Crystal & Symmetry & Case & Method & Remark & Result \\
\hline
ZnSiN2 & R3m & -3% biaxial strain in the (10-10) plane & GGA-PBEsol & - & strain energy E$_{s}$ 23.11 meV per atom; average in-plane normal stress (+ tensile, − compressive) -11.70 GPa \\
Be3ZnO4 & Amm2 & +3.6% shear strain between [001] and [010] & PET-OMAD-S+D3(BJ) (machine-learned potential) & - & strain energy E$_{s}$ 1.422 meV per atom; shearing stress (τ) 1.635 GPa \\
Ge7 Pb1 & P3m1 & +2.4% strain applied along the [1$\bar{1}$00] axis & GGA-PBE & doubtful & strain energy E$_{s}$ 3.816 meV per atom \\
Mo1 S2 Se2 W1 & Pm & under biaxial strain of +3% in the (001) plane & MACE-MPA-0+D3(BJ) (machine-learned potential) & - & strain energy E$_{s}$ 25.20 meV per atom; average in-plane normal stress (+ tensile, − compressive) 6.673 GPa \\
Mn2SnMoO7 & Cm & -1% biaxial strain in the (001) plane & MACE-MPA-0 (machine-learned potential) & doubtful: it relaxed to a cell whose proportions differ from the given one's by over 8% & strain energy E$_{s}$ 1.519 meV per atom; average in-plane normal stress (+ tensile, − compressive) -1.527 GPa \\
Fe1 Ni5 & P$\bar{3}$m1 & +2.4% strain along the [0001] axis, no transverse cell relaxation & PET-OMat-S (machine-learned potential) & - & strain energy E$_{s}$ 6.769 meV per atom; axial stress under uniaxial loading (tensile positive) 8.031 GPa \\
bismuth sulfide (Bi$_{2}$S$_{3}$) & R$\bar{3}$m & under biaxial strain of +1.5% in the (0001) plane & optB88-vdW & - & strain energy E$_{s}$ 3.440 meV per atom; average in-plane normal stress (+ tensile, − compressive) 1.344 GPa \\
titanium dioxide (TiO$_{2}$) & P3$_{2}$21 & biaxially strained by +1.5% in the (0001) plane, cell otherwise fixed & rigid-ion Morse (force field) & - & strain energy E$_{s}$ 4.904 meV per atom; average in-plane normal stress (+ tensile, − compressive) 2.672 GPa \\
Li2 Nb1 O6 Ta1 & R$\bar{3}$ & under biaxial strain of -2.4% in the (0001) plane & MACE-MPA-0 (machine-learned potential) & - & strain energy E$_{s}$ 10.35 meV per atom; average in-plane normal stress (+ tensile, − compressive) -6.431 GPa \\
C & - & sheet, +3% uniaxial strain along a shortest lattice vector, other dimensions held & LCBOP (force field) & - & strain energy E$_{s}$ 22.51 meV per atom; uniaxial membrane stress (negative in compression) 8.827 N/m \\
ordered W$_{0.25}$Mo$_{0.75}$S$_{2}$ & Pmm2 & under biaxial strain of +1.5% in the (010) plane & GFN1-xTB (tight binding) & doubtful: it relaxed to a cell whose proportions differ from the given one's by over 8% & strain energy E$_{s}$ 4.816 meV per atom; average in-plane normal stress (+ tensile, − compressive) 2.864 GPa \\
4H-ZnS & P63mc & +1.5% biaxial strain in the (0001) plane & Stillinger-Weber (force field) & - & strain energy E$_{s}$ 2.518 meV per atom; average in-plane normal stress (+ tensile, − compressive) 1.367 GPa \\